With HLE17, we obtain for a neutral Ca monovacancy in CaH$_2$O$_2$ [P-3m1] (supercell size: 45 atoms) a net μ$_{spin}$ per cell of 2 μB and a maximum site-projected spin moment of 0.232 μB.